First-principles data

formula & system & functional & remark & total electron-impact ionization cross section at 8 eV [Å²] & total electron-impact ionization cross section at 10 eV [Å²] & total electron-impact ionization cross section at 12 eV [Å²] & total electron-impact ionization cross section at 15 eV [Å²] & total electron-impact ionization cross section at 20 eV [Å²] & total electron-impact ionization cross section at 30 eV [Å²] \\
\hline
gaseous AlMe(NH2) & name: amido(methyl)aluminium & binary-encounter-Bethe (BEB) theory on Hartree-Fock orbitals with an ωB97M-V threshold & not checked against measurements & 0.202 & 0.663 & 1.21 & 2.28 & 4.35 & 6.99 \\
gaseous Rh(thd)(CO) & name: carbonyl(2,2,6,6-tetramethyl-3,5-heptanedionato)rhodium & binary-encounter-Bethe (BEB) theory on Hartree-Fock orbitals with an ωB97M-V threshold & not checked against measurements; Hartree-Fock's electronic state may differ from DFT's & 0.0911 & 0.582 & 1.50 & 4.13 & 11.4 & 23.1 \\
gaseous MgCl(NEt2) & name: chloro(diethylamido)magnesium & binary-encounter-Bethe (BEB) theory on Hartree-Fock orbitals with an ωB97M-V threshold & not checked against measurements & 0.0725 & 0.527 & 1.00 & 2.91 & 7.08 & 13.0 \\
gaseous FeH(CO)3 & name: tricarbonylhydridoiron & binary-encounter-Bethe (BEB) theory on Hartree-Fock orbitals with an ωB97M-V threshold & not checked against measurements; Hartree-Fock's electronic state may differ from DFT's & 0.00646 & 0.193 & 0.401 & 0.917 & 2.29 & 5.58 \\
gaseous Al(C5Me5)Me2 & name: dimethyl(pentamethylcyclopentadienyl)aluminium & binary-encounter-Bethe (BEB) theory on Hartree-Fock orbitals with an ωB97M-V threshold & not checked against measurements & 0.187 & 1.03 & 2.19 & 4.75 & 11.9 & 22.3 \\
gaseous NbO(OMe)2 & name: dimethoxooxoniobium & binary-encounter-Bethe (BEB) theory on Hartree-Fock orbitals with an ωB97M-V threshold & not checked against measurements; Hartree-Fock's electronic state may differ from DFT's & 0.0597 & 0.296 & 0.508 & 1.60 & 4.17 & 8.45 \\
gaseous InMe(CF3) & name: methyl(trifluoromethyl)indium & binary-encounter-Bethe (BEB) theory on Hartree-Fock orbitals with an ωB97M-V threshold & not checked against measurements & 0.0171 & 0.295 & 0.665 & 1.30 & 2.93 & 6.03 \\
gaseous RhCp(OH2) & name: aqua(cyclopentadienyl)rhodium & binary-encounter-Bethe (BEB) theory on Hartree-Fock orbitals with an ωB97M-V threshold & not checked against measurements; Hartree-Fock's electronic state may differ from DFT's & 0.529 & 1.57 & 2.91 & 5.12 & 9.03 & 14.7 \\